Simulation summary

Crystal  Case  Method  Remark  Result
short-circuited TiN(111)/Hf₀.₅Zr₀.₅O₂(001)/TiN(111) capacitor with a polar Pca2_1 film and Ti-terminated electrodes  8 cation planes thick, ordered alloy, rock-salt TiN strained to fit the film, abrupt single-domain model, polarization counted from cubic fluorite, with 1/2 F added for each outermost cation at its top interface, polarized toward the top interface  PBEsol on r2SCAN+rVV10 geometries  the same calculation in HSE06 missed its lab check; sensitive to spin  electron Schottky barrier height with polarization pointing away from the interface 0.77 eV; n-type SBH (polarization into the interface) 0.64 eV; hole injection barrier at the electrode from which the polarization points away 3.28 eV; p-type SBH (polarization into the interface) 3.41 eV
CoSi₂(001)/t-HfO₂(100)/CoSi₂(001) capacitor (P42/nmc film, Si-terminated electrodes) under short-circuit boundary conditions  8 cation planes thick, clamped to the polar phase's lattice, pseudocubic indices, fourfold axis in the plane along the polar phase's long axis, fluorite-type CoSi2 strained to fit the film, abrupt single-domain model  PBEsol with a finer k-mesh on r2SCAN+rVV10 geometries  the same calculation in HSE06 missed its lab check; the electrode is strained by up to 5.6%; the film's middle turned polar  mean of the top- and bottom-electrode barrier heights for electrons 1.66 eV; E_F − E_VBM (mean of both interfaces) 2.68 eV
(100) slab of the tetragonal P42/nmc polymorph of HfO₂ between short-circuited Mo(110) capacitor plates  8 cation planes thick, clamped to the polar phase's lattice, pseudocubic indices, fourfold axis in the plane along the polar phase's long axis, bcc Mo strained to fit the film, abrupt single-domain model  TASK on r2SCAN+rVV10 geometries  the same calculation in HSE06 missed its lab check  mean of the top- and bottom-electrode barrier heights for electrons 1.85 eV; E_F − E_VBM (mean of both interfaces) 4.04 eV
tetragonal BaTiO₃(001) thin film (space group P4mm) with silver (001) top and bottom electrodes shorted together  17 cation planes thick, ending in TiO2, fcc Ag strained to fit the film, abrupt single-domain model  r2SCAN+rVV10  the same calculation in HSE06 missed its lab check; sensitive to the k-mesh; sensitive to spin; carriers spilled into the film in r2SCAN+rVV10, so barriers and fields reflect a pinned band edge, not the interface  electron Schottky barrier height with polarization pointing away from the interface -0.19 eV; n-type SBH (polarization into the interface) -0.24 eV; hole injection barrier at the electrode from which the polarization points away 2.38 eV; p-type SBH (polarization into the interface) 2.44 eV
orthorhombic (Pca2_1) Hf₀.₅Zr₀.₅O₂(111) ferroelectric capacitor with Ru(0001) electrodes at zero bias  6 cation planes thick, ordered alloy, hcp Ru strained to fit the film, abrupt single-domain model, polarization counted from cubic fluorite, with 1/2 O added and 1/2 H added for each outermost cation at its top interface, polarized away from the top interface  r2SCAN+rVV10  the same calculation in HSE06 missed its lab check  electron Schottky barrier height with polarization pointing away from the interface 2.33 eV; n-type SBH (polarization into the interface) 2.08 eV; hole injection barrier at the electrode from which the polarization points away 2.26 eV; p-type SBH (polarization into the interface) 2.51 eV
tetragonal KNbO₃(001) thin film (space group P4mm) with silver (001) top and bottom electrodes shorted together  16 cation planes thick, ending in NbO2 below and KO above, fcc Ag strained to fit the film, abrupt single-domain model, polarized toward the top interface, reached by spontaneous reversal from the opposite polarity  TASK on r2SCAN+rVV10 geometries  the same calculation in HSE06 missed its lab check; sensitive to the k-mesh; carriers spilled into the film in r2SCAN+rVV10, so barriers and fields reflect a pinned band edge, not the interface  electron Schottky barrier height with polarization pointing away from the interface -0.61 eV; n-type SBH (polarization into the interface) 0.72 eV; hole injection barrier at the electrode from which the polarization points away 3.06 eV; p-type SBH (polarization into the interface) 1.73 eV
tetragonal PbTiO₃(001) thin film (space group P4mm) with platinum (001) top and bottom electrodes shorted together  17 cation planes thick, ending in PbO, fcc Pt strained to fit the film, abrupt single-domain model, with Ca in place of all the outermost cations at its top interface, polarized away from the top interface  RPBE on r2SCAN+rVV10 geometries  the same calculation in HSE06 missed its lab check  electron Schottky barrier height with polarization pointing away from the interface 1.32 eV; n-type SBH (polarization into the interface) 0.85 eV; hole injection barrier at the electrode from which the polarization points away 0.43 eV; p-type SBH (polarization into the interface) 0.90 eV
wurtzite Al₀.₆₇Sc₀.₃₃N(0001) film sandwiched between two Al(111) electrodes under short-circuit boundary conditions  8 cation planes thick, ordered alloy with zigzag chains of the rarer cation, fcc Al strained to fit the film, abrupt single-domain model, with 1 N added for each outermost cation at its top interface, polarized away from the top interface  RPBE on r2SCAN+rVV10 geometries  the same calculation in HSE06 missed its lab check; an electrode reconstructed  electron Schottky barrier height with polarization pointing away from the interface 1.35 eV; n-type SBH (polarization into the interface) 0.88 eV; hole injection barrier at the electrode from which the polarization points away 1.45 eV; p-type SBH (polarization into the interface) 1.92 eV
tetragonal BaTiO₃(001) thin film (space group P4mm) with aluminum (001) top and bottom electrodes shorted together  16 cation planes thick, ending in TiO2 below and BaO above, fcc Al strained to fit the film, abrupt single-domain model, polarized toward the top interface, polarity named as it started  TASK on r2SCAN+rVV10 geometries  the same calculation in HSE06 missed its lab check; the film lost most of its polarization as it relaxed; an electrode reconstructed; carriers spilled into the film in r2SCAN+rVV10, so barriers and fields reflect a pinned band edge, not the interface; rough, as the potential in the film isn't linear  electron Schottky barrier height with polarization pointing away from the interface -0.18 eV; n-type SBH (polarization into the interface) -0.57 eV; hole injection barrier at the electrode from which the polarization points away 2.73 eV; p-type SBH (polarization into the interface) 3.12 eV
a shorted capacitor of tetragonal (P4mm) BaTiO3 (001) between RuO2-ended SrRuO3(001) electrodes  17 cation planes thick, ending in BaO, cubic perovskite SrRuO3 strained to fit the film, abrupt single-domain model  PBEsol on r2SCAN+rVV10 geometries  the same calculation in HSE06 missed its lab check; sensitive to spin; a band edge may be pinned at the Fermi level  electron Schottky barrier height with polarization pointing away from the interface 0.78 eV; n-type SBH (polarization into the interface) 0.10 eV; hole injection barrier at the electrode from which the polarization points away 1.02 eV; p-type SBH (polarization into the interface) 1.71 eV
(0001)-oriented wurtzite GaN between short-circuited nitrogen-terminated NbN(111) electrodes  8 cation planes thick, rock-salt NbN strained to fit the film, abrupt single-domain model  LDA on r2SCAN+rVV10 geometries  the same calculation in HSE06 missed its lab check; in GaN, electron barriers came out too high and hole barriers too low  electron Schottky barrier height with polarization pointing away from the interface 1.30 eV; n-type SBH (polarization into the interface) 0.95 eV; hole injection barrier at the electrode from which the polarization points away 0.68 eV; p-type SBH (polarization into the interface) 1.04 eV
orthorhombic (Pca2_1) Hf₀.₅Zr₀.₅O₂(001) ferroelectric capacitor with W(110) electrodes at zero bias  8 cation planes thick, ordered alloy, bcc W strained to fit the film, abrupt single-domain model, polarization counted from cubic fluorite, with Nb in place of all the outermost cations and 1/2 O added for each outermost cation at its top interface, polarized toward the top interface  TASK on r2SCAN+rVV10 geometries  the same calculation in HSE06 missed its lab check  electron Schottky barrier height with polarization pointing away from the interface 1.87 eV; n-type SBH (polarization into the interface) 1.86 eV; hole injection barrier at the electrode from which the polarization points away 3.47 eV; p-type SBH (polarization into the interface) 3.48 eV
short-circuited Ru(0001)/wurtzite Al₀.₆₇Sc₀.₃₃N(0001)/Ru(0001) capacitor  8 cation planes thick, ordered alloy with zigzag chains of the rarer cation, hcp Ru strained to fit the film, abrupt single-domain model  RPBE on r2SCAN+rVV10 geometries  the same calculation in HSE06 missed its lab check  electron Schottky barrier height with polarization pointing away from the interface 1.27 eV; n-type SBH (polarization into the interface) 1.56 eV; hole injection barrier at the electrode from which the polarization points away 1.73 eV; p-type SBH (polarization into the interface) 1.44 eV
a shorted capacitor of polar (Pca21) HfO2 (001) between Ta-ended TaN(111) electrodes  8 cation planes thick, rock-salt TaN strained to fit the film, abrupt single-domain model, polarization counted from cubic fluorite  LDA on r2SCAN+rVV10 geometries  the same calculation in HSE06 missed its lab check; an electrode reconstructed  electron Schottky barrier height with polarization pointing away from the interface 1.01 eV; n-type SBH (polarization into the interface) 1.62 eV; hole injection barrier at the electrode from which the polarization points away 3.32 eV; p-type SBH (polarization into the interface) 2.72 eV
ferroelectric orthorhombic (Pca2_1) Hf₀.₅Zr₀.₅O₂(001) sandwiched between short-circuited Mo(001) electrodes  8 cation planes thick, ordered alloy, bcc Mo strained to fit the film, abrupt single-domain model, polarization counted from cubic fluorite  RPBE on r2SCAN+rVV10 geometries  the same calculation in HSE06 missed its lab check; the electrode is strained by up to 5.6%  electron Schottky barrier height with polarization pointing away from the interface 1.31 eV; n-type SBH (polarization into the interface) 1.57 eV; hole injection barrier at the electrode from which the polarization points away 2.84 eV; p-type SBH (polarization into the interface) 2.58 eV
wurtzite Al₀.₆₇Sc₀.₃₃N(0001) film sandwiched between two Pt(111) electrodes under short-circuit boundary conditions  6 cation planes thick, ordered alloy with zigzag chains of the rarer cation, fcc Pt strained to fit the film, abrupt single-domain model  r2SCAN+rVV10  the same calculation in HSE06 missed its lab check; the film is so thin that its interfaces distort its middle  electron Schottky barrier height with polarization pointing away from the interface 1.99 eV; n-type SBH (polarization into the interface) 2.20 eV; hole injection barrier at the electrode from which the polarization points away 1.37 eV; p-type SBH (polarization into the interface) 1.16 eV
wurtzite GaN(0001) sandwiched between short-circuited W-terminated WN(0001) electrodes  8 cation planes thick, NiAs-type WN strained to fit the film, single domain  PBEsol with a finer k-mesh on r2SCAN+rVV10 geometries  the same calculation in HSE06 missed its lab check; an interface reacted; carriers spilled into the film in r2SCAN+rVV10, so barriers and fields reflect a pinned band edge, not the interface; in GaN, electron barriers came out too high and hole barriers too low  electron Schottky barrier height with polarization pointing away from the interface -0.38 eV; n-type SBH (polarization into the interface) 0.07 eV; hole injection barrier at the electrode from which the polarization points away 2.28 eV; p-type SBH (polarization into the interface) 1.83 eV
a shorted capacitor of polar (Pca21) HfO2 (001) between Si-ended WSi2(001) electrodes  8 cation planes thick, tetragonal WSi2 strained to fit the film, abrupt single-domain model, polarization counted from cubic fluorite  r2SCAN+rVV10  the same calculation in HSE06 missed its lab check  electron Schottky barrier height with polarization pointing away from the interface 1.91 eV; n-type SBH (polarization into the interface) 2.56 eV; hole injection barrier at the electrode from which the polarization points away 3.12 eV; p-type SBH (polarization into the interface) 2.46 eV
tetragonal PbTiO₃(001) film (space group P4mm) between two short-circuited SrO-terminated SrRuO₃(001) electrodes  17 cation planes thick, ending in TiO2, at -1% biaxial strain, cubic perovskite SrRuO3 strained to fit the film, abrupt single-domain model  HSE06 band edges on the r2SCAN+rVV10 line-up  this method missed its lab check; sensitive to spin; carriers spilled into the film in r2SCAN+rVV10, so barriers and fields reflect a pinned band edge, not the interface  electron Schottky barrier height with polarization pointing away from the interface 2.05 eV; n-type SBH (polarization into the interface) 0.25 eV; hole injection barrier at the electrode from which the polarization points away 0.78 eV; p-type SBH (polarization into the interface) 2.58 eV
tetragonal KNbO₃(001) film (space group P4mm) between two short-circuited VO₂-terminated SrVO₃(001) electrodes  17 cation planes thick, ending in KO, cubic perovskite SrVO3 strained to fit the film, abrupt single-domain model  PBEsol with a finer k-mesh on r2SCAN+rVV10 geometries  the same calculation in HSE06 missed its lab check; sensitive to the k-mesh; sensitive to spin; carriers spilled into the film in r2SCAN+rVV10, so barriers and fields reflect a pinned band edge, not the interface  electron Schottky barrier height with polarization pointing away from the interface -0.01 eV; n-type SBH (polarization into the interface) -0.10 eV; hole injection barrier at the electrode from which the polarization points away 1.56 eV; p-type SBH (polarization into the interface) 1.65 eV
tetragonal KNbO₃(001) film (space group P4mm) between two short-circuited IrO₂-terminated SrIrO₃(001) electrodes  17 cation planes thick, ending in KO, cubic perovskite SrIrO3 strained to fit the film, abrupt single-domain model  RPBE on r2SCAN+rVV10 geometries  the same calculation in HSE06 missed its lab check; sensitive to spin; a band edge may be pinned at the Fermi level  electron Schottky barrier height with polarization pointing away from the interface 1.04 eV; n-type SBH (polarization into the interface) 0.18 eV; hole injection barrier at the electrode from which the polarization points away 0.60 eV; p-type SBH (polarization into the interface) 1.45 eV
orthorhombic (Pca2_1) ZrO₂(001) ferroelectric capacitor with Rh(111) electrodes at zero bias  8 cation planes thick, fcc Rh strained to fit the film, abrupt single-domain model, polarization counted from cubic fluorite  HSE06 band edges on the r2SCAN+rVV10 line-up  this method missed its lab check  electron Schottky barrier height with polarization pointing away from the interface 2.45 eV; n-type SBH (polarization into the interface) 2.82 eV; hole injection barrier at the electrode from which the polarization points away 3.10 eV; p-type SBH (polarization into the interface) 2.73 eV
orthorhombic (Pca2_1) ZrO₂(001) ferroelectric capacitor with V(110) electrodes at zero bias  8 cation planes thick, bcc V strained to fit the film, abrupt single-domain model, polarization counted from cubic fluorite  LDA on r2SCAN+rVV10 geometries  the same calculation in HSE06 missed its lab check; a band edge is near the Fermi level in r2SCAN+rVV10, so carriers may spill into the film  electron Schottky barrier height with polarization pointing away from the interface 0.69 eV; n-type SBH (polarization into the interface) 0.22 eV; hole injection barrier at the electrode from which the polarization points away 3.12 eV; p-type SBH (polarization into the interface) 3.59 eV
tetragonal PbTiO₃(001) thin film (space group P4mm) with aluminum (001) top and bottom electrodes shorted together  17 cation planes thick, ending in TiO2, fcc Al strained to fit the film, abrupt single-domain model  RPBE on r2SCAN+rVV10 geometries  the same calculation in HSE06 missed its lab check; sensitive to the k-mesh; carriers spilled into the film in r2SCAN+rVV10, so barriers and fields reflect a pinned band edge, not the interface  electron Schottky barrier height with polarization pointing away from the interface -0.08 eV; n-type SBH (polarization into the interface) -0.25 eV; hole injection barrier at the electrode from which the polarization points away 1.80 eV; p-type SBH (polarization into the interface) 1.97 eV
tetragonal PbZr₀.₅Ti₀.₅O₃(001) film (space group P4mm) between two short-circuited RuO₂-terminated SrRuO₃(001) electrodes  17 cation planes thick, ending in PbO, ordered alloy, cubic perovskite SrRuO3 strained to fit the film, abrupt single-domain model  r2SCAN+rVV10  the same calculation in HSE06 missed its lab check; sensitive to spin  electron Schottky barrier height with polarization pointing away from the interface 1.94 eV; n-type SBH (polarization into the interface) 0.77 eV; hole injection barrier at the electrode from which the polarization points away 0.88 eV; p-type SBH (polarization into the interface) 2.05 eV
a shorted capacitor of polar (Pca21) HfO2 (001) between N-ended WN(0001) electrodes  8 cation planes thick, NiAs-type WN strained to fit the film, abrupt single-domain model, polarization counted from cubic fluorite  RPBE on r2SCAN+rVV10 geometries  the same calculation in HSE06 missed its lab check; the electrode is strained by up to 6.7%; an electrode reconstructed  electron Schottky barrier height with polarization pointing away from the interface 1.82 eV; n-type SBH (polarization into the interface) 4.22 eV; hole injection barrier at the electrode from which the polarization points away 2.87 eV; p-type SBH (polarization into the interface) 0.46 eV
a shorted capacitor of polar (Pca21) ZrO2 (001) between Ir(111) electrodes  8 cation planes thick, fcc Ir strained to fit the film, abrupt single-domain model, polarization counted from cubic fluorite  r2SCAN+rVV10  the same calculation in HSE06 missed its lab check; the electrode is strained by up to 6.2%  electron Schottky barrier height with polarization pointing away from the interface 2.61 eV; n-type SBH (polarization into the interface) 2.30 eV; hole injection barrier at the electrode from which the polarization points away 1.81 eV; p-type SBH (polarization into the interface) 2.12 eV
wurtzite Al₀.₆₇Sc₀.₃₃N(0001) sandwiched between short-circuited B-terminated ZrB₂(0001) electrodes  8 cation planes thick, ordered alloy with zigzag chains of the rarer cation, AlB2-type ZrB2 strained to fit the film, abrupt single-domain model  PBEsol with a finer k-mesh on r2SCAN+rVV10 geometries  the same calculation in HSE06 missed its lab check  electron Schottky barrier height with polarization pointing away from the interface 1.01 eV; n-type SBH (polarization into the interface) 1.94 eV; hole injection barrier at the electrode from which the polarization points away 2.02 eV; p-type SBH (polarization into the interface) 1.08 eV
a shorted capacitor of polar (Pca21) ZrO2 (111) between Cu(111) electrodes  6 cation planes thick, fcc Cu strained to fit the film, abrupt single-domain model, polarization counted from cubic fluorite  r2SCAN+rVV10  the same calculation in HSE06 missed its lab check; the electrode is strained by up to 5.3%  electron Schottky barrier height with polarization pointing away from the interface 1.49 eV; n-type SBH (polarization into the interface) 1.35 eV; hole injection barrier at the electrode from which the polarization points away 2.91 eV; p-type SBH (polarization into the interface) 3.05 eV
(0001)-oriented wurtzite AlN between short-circuited cobalt-terminated CoAl(001) electrodes  8 cation planes thick, CsCl-type CoAl strained to fit the film, abrupt single-domain model  PBEsol with a finer k-mesh on r2SCAN+rVV10 geometries  the same calculation in HSE06 missed its lab check  electron Schottky barrier height with polarization pointing away from the interface 2.66 eV; n-type SBH (polarization into the interface) 2.12 eV; hole injection barrier at the electrode from which the polarization points away 1.54 eV; p-type SBH (polarization into the interface) 2.09 eV
wurtzite AlN(0001) sandwiched between short-circuited N-terminated WN(0001) electrodes  8 cation planes thick, NiAs-type WN strained to fit the film, abrupt single-domain model  HSE06 band edges on the r2SCAN+rVV10 line-up  this method missed its lab check; an electrode reconstructed; sensitive to spin  electron Schottky barrier height with polarization pointing away from the interface 4.13 eV; n-type SBH (polarization into the interface) 4.24 eV; hole injection barrier at the electrode from which the polarization points away 1.55 eV; p-type SBH (polarization into the interface) 1.44 eV
a shorted capacitor of polar (Pca21) HfO2 (001) between V(110) electrodes  8 cation planes thick, bcc V strained to fit the film, abrupt single-domain model, polarization counted from cubic fluorite  LDA on r2SCAN+rVV10 geometries  the same calculation in HSE06 missed its lab check  electron Schottky barrier height with polarization pointing away from the interface 1.07 eV; n-type SBH (polarization into the interface) 0.81 eV; hole injection barrier at the electrode from which the polarization points away 3.21 eV; p-type SBH (polarization into the interface) 3.47 eV